Compound, Symmetry, System, Functional, Remark, Result
TiZrHfTe6, "P3m1, trigonal", "Bi_Hf center, 1 in 4", r2SCAN+SOC, -, "near-Fermi-level density of states (DOS, window half-width ≈ 0.4 eV) 0.364 states/eV per atom"
SnCdGe2O6, "C2/c, monoclinic", -, DFT-LDA, doubtful: it includes the strain energy of another functional's geometry, formation enthalpy -1.65 eV atom⁻¹
AlHg2AgTe4, "I-42m, tetragonal", "Au_Hg center, 1 in 8", r2SCAN+D4, -, calculated max. energy gap near EF 0.436 eV; calculated energy separation between the highest filled and lowest empty states 0.000 eV
Ru3ZrC, "Pm-3m, cubic", "Na_Zr center, 1 in 8", HSE12s, -, "near-Fermi-level density of states (DOS, window half-width ≈ 0.4 eV) 0.230 states/eV per atom"
ordered BiSbS1.5Te1.5, -, "neutral Vac_S center (next to 1 Bi and 2 Sb) in a sheet, 20-atom cell", LAK, -, E_vac − E_VBM 4.69 eV
InTi2N(11-20) surface, "R-3m, rhombohedral", 9.2 Å film, r2SCAN meta-GGA, -, surface energy γ 1.75 J m-2
VTiB2, "Pm, monoclinic", -, r2SCAN meta-GGA, -, average volume per atom 9.8 A^3/atom
Lu4B3C4, P2/m, "neutral Lu vacancy (11-fold site), 44-atom cell", OFR2, -, "near-Fermi-level density of states (DOS, window half-width ≈ 0.4 eV) 0.223 states/eV per atom"
Sn2Ga3RhY3(10-10) surface, "P-62m, hexagonal", 18.6 Å film, optB86b-vdW, -, WF 3.63 eV
MoNb, "Pm-3m, cubic", -, WC, -, "near-Fermi-level density of states (DOS, window half-width ≈ 0.4 eV) 0.691 states/eV per atom"
Ga2Zn5La(010) surface, "Immm, orthorhombic", 14.1 Å film, MACE-MPA-0 (machine-learned potential), -, surface energy γ 0.89 J m-2
ScAlTa2O8, P1, -, r2SCAN meta-GGA, -, average volume per atom 10.5 A^3/atom
GaZn5Mn2, "Pbam, orthorhombic", -, DFT (PBEsol), -, "near-Fermi-level density of states (DOS, window half-width ≈ 0.4 eV) 0.461 states/eV per atom; spin polarization P close to the Fermi level -8.84 %; highest spin magnetic moment among all atomic sites 2.693 μB"
NiAs-type aluminum phosphide, -, "Pd_Al center, 1 in 24", HSE06 hybrid DFT, -, ΔE_sub 0.53 eV
MnYbSb2, "P4/nmm, tetragonal", "neutral Mn_Sb center (4-fold site), 32-atom cell, from the pure elements", MS1, doubtful: it includes the strain energy of another functional's geometry, energy of formation 2.11 eV
W3NbSe5Te3, "P1, triclinic", "S_Se center (site 5 of 5), 1 in 10", PBEsol+DMFT, -, largest long-lived d-shell local moment in the paramagnetic state 0.128 μB; maximum equal-time d-shell moment 1.696 μB